TiTaAlC in P-6m2, hexagonal, neutral Ne interstitial, vs. pure elements, 32 atoms/cell
functional: MACE-MPA-0 (machine-learned potential)
formation energy: 0.2 eV

KGeH3 in P21/m
functional: PBEsol
average electron effective mass: 0.80 m_0

Rb2NaCrF6(110) surface in Fm-3m, cubic, 5.9 Å thick layer
functional: r2SCAN+rVV10
surface energy per unit area: 0.6 J m⁻²

ZrAg4, film, in (001) orientation,, parent-cubic {110} orientation, thickness of about 14 Å, with replacement of the outermost silver by gold
functional: r2SCAN
average DOS within approximately ±0.2 eV of the Fermi level: 0.419 states/eV per atom